r2SCAN+rVV10 shifted to the HSE06 gap predicts that monoclinic C6H6ClNO2 [P21/m, no. 11] has a threshold energy for direct absorption of 1 per micrometer of 3.77 eV, a calculated blueshift of the absorption onset from the bandgap of 0.08 eV, a threshold energy for direct absorption of 10 per micrometer of 5.10 eV, a direct-transition absorption coefficient α(589 nm) of 0.00 per μm and a maximum theoretical PV efficiency for a 0.5-micrometer-thick absorber (direct absorption only) of 0.3 %.

r2SCAN+rVV10 shifted to the HSE06 gap predicts that monoclinic BiCsP2S6 [P21, no. 4] has a threshold energy for direct absorption of 1 per micrometer of 3.32 eV, a calculated blueshift of the absorption onset from the bandgap of 0.07 eV, a threshold energy for direct absorption of 10 per micrometer of 3.47 eV, a direct-transition absorption coefficient α(589 nm) of 0.00 per μm and a maximum theoretical PV efficiency for a 0.5-micrometer-thick absorber (direct absorption only) of 2.2 %.

r2SCAN shifted to the HSE06 gap gives Ce6ZnSi2S14 [P3] a threshold energy for direct absorption of 1 per micrometer of 2.85 eV, a calculated blueshift of the absorption onset from the bandgap of 0.11 eV, a threshold energy for direct absorption of 10 per micrometer of 4.39 eV, a direct-transition absorption coefficient α(589 nm) of 0.00 per μm and a maximum theoretical PV efficiency for a 0.5-micrometer-thick absorber (direct absorption only) of 4.8 %.

r2SCAN shifted to the HSE06 gap gives tetragonal Bi2MoO6 [I-42m, no. 121] a threshold energy for direct absorption of 1 per micrometer of 3.94 eV, a calculated blueshift of the absorption onset from the bandgap of 0.05 eV, a threshold energy for direct absorption of 10 per micrometer of 4.17 eV, a direct-transition absorption coefficient α(589 nm) of 0.00 per μm and a maximum theoretical PV efficiency for a 0.5-micrometer-thick absorber (direct absorption only) of 0.0 %.

r2SCAN+U shifted to the HSE06 gap gives tavorite LVPF a threshold energy for direct absorption of 1 per micrometer of 3.40 eV, a calculated blueshift of the absorption onset from the bandgap of 0.04 eV, a threshold energy for direct absorption of 10 per micrometer of 5.25 eV, a direct-transition absorption coefficient α(589 nm) of 0.00 per μm and a maximum theoretical PV efficiency for a 0.5-micrometer-thick absorber (direct absorption only) of 1.0 %.

r2SCAN+rVV10 shifted to the HSE06 gap gives tetragonal Ag2Cl4Sn [I41/amd, no. 141] a threshold energy for direct absorption of 1 per micrometer of 3.46 eV, a calculated blueshift of the absorption onset from the bandgap of 0.57 eV, a threshold energy for direct absorption of 10 per micrometer of 3.74 eV, a direct-transition absorption coefficient α(589 nm) of 0.00 per μm and a maximum theoretical PV efficiency for a 0.5-micrometer-thick absorber (direct absorption only) of 1.2 %.

r2SCAN+rVV10 shifted to the HSE06 gap predicts that C12H15BrN2O2 [P21/m] has a threshold energy for direct absorption of 1 per micrometer of 4.18 eV, a calculated blueshift of the absorption onset from the bandgap of 0.00 eV, a threshold energy for direct absorption of 10 per micrometer of 4.19 eV, a direct-transition absorption coefficient α(589 nm) of 0.00 per μm and a maximum theoretical PV efficiency for a 0.5-micrometer-thick absorber (direct absorption only) of 0.0 %.

r2SCAN shifted to the HSE06 gap predicts that kirchhoffite (BCsO6Si2) has a threshold energy for direct absorption of 1 per micrometer of 8.31 eV, a calculated blueshift of the absorption onset from the bandgap of 1.14 eV, a threshold energy for direct absorption of 10 per micrometer of 9.09 eV, a direct-transition absorption coefficient α(589 nm) of 0.00 per μm and a maximum theoretical PV efficiency for a 0.5-micrometer-thick absorber (direct absorption only) of 0.0 %.

r2SCAN shifted to the HSE06 gap predicts that monoclinic F8Gd2Pb [C2/m, no. 12] has a threshold energy for direct absorption of 1 per micrometer of 7.38 eV, a calculated blueshift of the absorption onset from the bandgap of 0.11 eV, a threshold energy for direct absorption of 10 per micrometer of 7.41 eV, a direct-transition absorption coefficient α(589 nm) of 0.00 per μm and a maximum theoretical PV efficiency for a 0.5-micrometer-thick absorber (direct absorption only) of 0.0 %.

r2SCAN shifted to the HSE06 gap predicts that monoclinic K3O12S3Yb [Cc, no. 9] has a threshold energy for direct absorption of 1 per micrometer of 4.38 eV, a calculated blueshift of the absorption onset from the bandgap of 0.01 eV, a threshold energy for direct absorption of 10 per micrometer of 10.66 eV, a direct-transition absorption coefficient α(589 nm) of 0.00 per μm and a maximum theoretical PV efficiency for a 0.5-micrometer-thick absorber (direct absorption only) of 0.0 %.

r2SCAN+rVV10 shifted to the HSE06 gap gives C2H10Co2F4N2O6P2 [C2/c] a threshold energy for direct absorption of 1 per micrometer of 4.90 eV, a calculated blueshift of the absorption onset from the bandgap of 0.00 eV, a threshold energy for direct absorption of 10 per micrometer of 8.87 eV, a direct-transition absorption coefficient α(589 nm) of 0.00 per μm and a maximum theoretical PV efficiency for a 0.5-micrometer-thick absorber (direct absorption only) of 0.0 %.

r2SCAN+rVV10 shifted to the HSE06 gap gives monoclinic F5GeH [Cc, no. 9] a threshold energy for direct absorption of 1 per micrometer of 8.32 eV, a calculated blueshift of the absorption onset from the bandgap of 0.39 eV, a threshold energy for direct absorption of 10 per micrometer of 8.74 eV, a direct-transition absorption coefficient α(589 nm) of 0.00 per μm and a maximum theoretical PV efficiency for a 0.5-micrometer-thick absorber (direct absorption only) of 0.0 %.

r2SCAN shifted to the HSE06 gap gives BiPtF7 [P21/c] a threshold energy for direct absorption of 1 per micrometer of 4.31 eV, a calculated blueshift of the absorption onset from the bandgap of 0.16 eV, a threshold energy for direct absorption of 10 per micrometer of 4.47 eV, a direct-transition absorption coefficient α(589 nm) of 0.00 per μm and a maximum theoretical PV efficiency for a 0.5-micrometer-thick absorber (direct absorption only) of 0.0 %.

r2SCAN+U+rVV10 shifted to the HSE06 gap gives monoclinic Cl12Mn5Sn [C2/m, no. 12] a threshold energy for direct absorption of 1 per micrometer of 4.32 eV, a calculated blueshift of the absorption onset from the bandgap of 0.28 eV, a threshold energy for direct absorption of 10 per micrometer of 4.87 eV, a direct-transition absorption coefficient α(589 nm) of 0.00 per μm and a maximum theoretical PV efficiency for a 0.5-micrometer-thick absorber (direct absorption only) of 0.0 %.

r2SCAN+rVV10 shifted to the HSE06 gap predicts that monoclinic Br3FRb4 [P2/c, no. 13] has a threshold energy for direct absorption of 1 per micrometer of 5.46 eV, a calculated blueshift of the absorption onset from the bandgap of 0.10 eV, a threshold energy for direct absorption of 10 per micrometer of 6.65 eV, a direct-transition absorption coefficient α(589 nm) of 0.00 per μm and a maximum theoretical PV efficiency for a 0.5-micrometer-thick absorber (direct absorption only) of 0.0 %.

r2SCAN shifted to the HSE06 gap + SOC gives monoclinic BiO6SbSr2 [P21/c, no. 14] a threshold energy for direct absorption of 1 per micrometer of 3.56 eV, a calculated blueshift of the absorption onset from the bandgap of 0.73 eV, a threshold energy for direct absorption of 10 per micrometer of 3.72 eV, a direct-transition absorption coefficient α(589 nm) of 0.00 per μm and a maximum theoretical PV efficiency for a 0.5-micrometer-thick absorber (direct absorption only) of 0.8 %.

r2SCAN+U shifted to the HSE06 gap gives Ni2Mn3O8 [Pmn21] a threshold energy for direct absorption of 1 per micrometer of 3.17 eV, a calculated blueshift of the absorption onset from the bandgap of 0.21 eV, a threshold energy for direct absorption of 10 per micrometer of 3.40 eV, a direct-transition absorption coefficient α(589 nm) of 0.00 per μm and a maximum theoretical PV efficiency for a 0.5-micrometer-thick absorber (direct absorption only) of 3.1 %.

r2SCAN+rVV10 shifted to the HSE06 gap predicts that KLi2I3 [P-4m2] has a threshold energy for direct absorption of 1 per micrometer of 5.03 eV, a calculated blueshift of the absorption onset from the bandgap of 0.17 eV, a threshold energy for direct absorption of 10 per micrometer of 5.85 eV, a direct-transition absorption coefficient α(589 nm) of 0.00 per μm and a maximum theoretical PV efficiency for a 0.5-micrometer-thick absorber (direct absorption only) of 0.0 %.

r2SCAN+rVV10 shifted to the HSE06 gap gives triclinic C8H12Cl4N4S2Zn [P-1, no. 2] a threshold energy for direct absorption of 1 per micrometer of 4.29 eV, a calculated blueshift of the absorption onset from the bandgap of 0.21 eV, a threshold energy for direct absorption of 10 per micrometer of 4.36 eV, a direct-transition absorption coefficient α(589 nm) of 0.00 per μm and a maximum theoretical PV efficiency for a 0.5-micrometer-thick absorber (direct absorption only) of 0.0 %.

r2SCAN+U shifted to the HSE06 gap predicts that tetragonal Ba2DyO6U [I4/m, no. 87] (remark: 4f levels left out) has a threshold energy for direct absorption of 1 per micrometer of 5.53 eV, a calculated blueshift of the absorption onset from the bandgap of 1.51 eV, a threshold energy for direct absorption of 10 per micrometer of 5.72 eV, a direct-transition absorption coefficient α(589 nm) of 0.00 per μm and a maximum theoretical PV efficiency for a 0.5-micrometer-thick absorber (direct absorption only) of 0.0 %.

r2SCAN shifted to the HSE06 gap gives monoclinic CaF8In2 [C2/m, no. 12] a threshold energy for direct absorption of 1 per micrometer of 6.51 eV, a calculated blueshift of the absorption onset from the bandgap of 0.10 eV, a threshold energy for direct absorption of 10 per micrometer of 7.40 eV, a direct-transition absorption coefficient α(589 nm) of 0.00 per μm and a maximum theoretical PV efficiency for a 0.5-micrometer-thick absorber (direct absorption only) of 0.0 %.

r2SCAN+U shifted to the HSE06 gap predicts that orthorhombic CrF4K [Cmcm, no. 63] has a threshold energy for direct absorption of 1 per micrometer of 6.84 eV, a calculated blueshift of the absorption onset from the bandgap of 1.86 eV, a threshold energy for direct absorption of 10 per micrometer of 6.89 eV, a direct-transition absorption coefficient α(589 nm) of 0.00 per μm and a maximum theoretical PV efficiency for a 0.5-micrometer-thick absorber (direct absorption only) of 0.0 %.

r2SCAN+rVV10 shifted to the HSE06 gap gives triclinic C18H28MnN6O2S2 [P-1, no. 2] a threshold energy for direct absorption of 1 per micrometer of 5.10 eV, a calculated blueshift of the absorption onset from the bandgap of 1.14 eV, a threshold energy for direct absorption of 10 per micrometer of 5.15 eV, a direct-transition absorption coefficient α(589 nm) of 0.00 per μm and a maximum theoretical PV efficiency for a 0.5-micrometer-thick absorber (direct absorption only) of 0.0 %.

r2SCAN shifted to the HSE06 gap predicts that tetragonal gadolinium digermanate (Gd2Ge2O7) [P41212, no. 92] has a threshold energy for direct absorption of 1 per micrometer of 5.74 eV, a calculated blueshift of the absorption onset from the bandgap of 0.07 eV, a threshold energy for direct absorption of 10 per micrometer of 6.51 eV, a direct-transition absorption coefficient α(589 nm) of 0.00 per μm and a maximum theoretical PV efficiency for a 0.5-micrometer-thick absorber (direct absorption only) of 0.0 %.